First-principles data

formula & system & functional & remark & result \\
\hline
gaseous GeMe3(NCO) & name: (isocyanato)trimethylgermane & r²SCAN-D4//ωB97X-D3(BJ) & not checked against measurements & vertical ionisation energy (VIE) 9.50 eV; adiabatic ionisation potential (AIP) 9.16 eV \\
gaseous Zn(nPr) & name: propylzinc & r²SCAN-D4//ωB97X-D3(BJ) & not checked against measurements & vertical ionisation energy (VIE) 7.09 eV; adiabatic ionisation potential (AIP) 6.94 eV; electron affinity at the fixed neutral geometry 0.60 eV; electron affinity (adiabatic) 0.74 eV; VDE (anion) 0.79 eV \\
gaseous WCl5(PMe3) & name: pentachloro(trimethylphosphine)tungsten & B2GP-PLYP-D3(BJ)//ωB97X-D3(BJ) & not checked against measurements & vertical ionisation energy (VIE) 7.66 eV; adiabatic ionisation potential (AIP) 7.53 eV; electron affinity at the fixed neutral geometry 2.69 eV; electron affinity (adiabatic) 2.99 eV; VDE (anion) 3.24 eV \\
gaseous GeH3(SMe) & name: (methanethiolato)germane & ωB97M-V//ωB97X-D3(BJ) & not checked against measurements & vertical ionisation energy (VIE) 8.98 eV; adiabatic ionisation potential (AIP) 8.71 eV \\
gaseous SF4Cl & name: chlorotetrafluorosulfur & CCSD(T)//ωB97X-D3(BJ) & not checked against measurements & vertical ionisation energy (VIE) 10.83 eV; electron affinity at the fixed neutral geometry 3.07 eV; VDE (anion) 4.91 eV \\
gaseous GaH(OH)2 & name: hydridodihydroxogallium & r²SCAN-D4//ωB97X-D3(BJ) & not checked against measurements & vertical ionisation energy (VIE) 10.78 eV; adiabatic ionisation potential (AIP) 10.22 eV; electron affinity (adiabatic) 0.36 eV; VDE (anion) 1.37 eV \\
gaseous NH2Cl & name: chloroamine & r²SCAN-D4//ωB97X-D3(BJ) & this method's mean absolute error is over its lab check's limit & vertical ionisation energy (VIE) 10.13 eV \\
gaseous SbOCl3 & name: trichlorooxoantimony & CCSD(T)//ωB97X-D3(BJ) & not checked against measurements & vertical ionisation energy (VIE) 10.99 eV; adiabatic ionisation potential (AIP) 10.33 eV; electron affinity at the fixed neutral geometry 1.59 eV; electron affinity (adiabatic) 2.88 eV; VDE (anion) 4.00 eV \\
gaseous YH2(OH) & name: dihydrido(hydroxo)yttrium & ωB97M-V//ωB97X-D3(BJ) & not checked against measurements & vertical ionisation energy (VIE) 9.15 eV; adiabatic ionization energy (rearranged cation) 7.16 eV; electron affinity at the fixed neutral geometry 0.27 eV; electron affinity (adiabatic) 0.53 eV; VDE (anion) 0.68 eV \\
gaseous PO2F & name: fluorodioxophosphorus & B2GP-PLYP-D3(BJ)//ωB97X-D3(BJ) & not checked against measurements & vertical ionisation energy (VIE) 13.20 eV; adiabatic ionisation potential (AIP) 12.81 eV; electron affinity at the fixed neutral geometry 0.61 eV; electron affinity (adiabatic) 1.93 eV; VDE (anion) 3.20 eV \\
gaseous InH2(NH3) & name: amminedihydridoindium & B2GP-PLYP-D3(BJ)//ωB97X-D3(BJ) & not checked against measurements & vertical ionisation energy (VIE) 6.52 eV; adiabatic ionisation potential (AIP) 5.56 eV; electron affinity at the fixed neutral geometry 0.25 eV; EA (adiabatic, anion made up of loosely associated fragments) 0.98 eV; vertical detachment energy of the anion (weakly bound fragments) 1.87 eV \\
gaseous (SiCl3)2O & name: hexachlorodisiloxane & ωB97M-V//ωB97X-D3(BJ) & - & vertical ionisation energy (VIE) 11.81 eV; adiabatic ionisation potential (AIP) 10.88 eV; electron affinity (adiabatic) 0.73 eV \\
gaseous SH(OiPr) & name: hydrido(isopropoxo)sulfur & ωB97M-V//ωB97X-D3(BJ) & not checked against measurements & vertical ionisation energy (VIE) 9.32 eV; electron affinity (adiabatic) 0.25 eV \\
gaseous WCl2Br & name: bromodichlorotungsten & r²SCAN-D4//ωB97X-D3(BJ) & not checked against measurements & vertical ionisation energy (VIE) 8.15 eV; electron affinity at the fixed neutral geometry 1.38 eV; electron affinity (adiabatic) 1.81 eV; VDE (anion) 2.51 eV \\
gaseous GeMe2F2 & name: difluorodimethylgermane & CCSD(T)//ωB97X-D3(BJ) & not checked against measurements & vertical ionisation energy (VIE) 11.48 eV; adiabatic ionisation potential (AIP) 10.63 eV \\
gaseous BBr3(SMe2) & name: tribromo(dimethyl sulfide)boron & B2GP-PLYP-D3(BJ)//ωB97X-D3(BJ) & not checked against measurements & vertical ionisation energy (VIE) 9.38 eV; EA (adiabatic, anion made up of loosely associated fragments) 0.99 eV; vertical detachment energy of the anion (weakly bound fragments) 4.45 eV \\